Computed values

Compound  Space group  Case  Theory  Calculated smallest direct gap [eV]  lab value
tetragonal SrSnTi2O6  P4/mmm  -  r2SCAN+rVV10  1.919  -
monoclinic BiSb3Se4Te2  Pm  (001)-plane biaxial strain: +2.4%  HSE06@PBE  0.558  -
InGa3Se4  P3m1  +1.5% uniaxial strain along [11-20], other dimensions held  PBE+rVV10L  0.365  -
CsCl-type CsBr  Pm-3m  -  GW (G₀W₀@LDA)  6.489  band gap = 7.3 eV (CsCl type, mostly low-temperature values)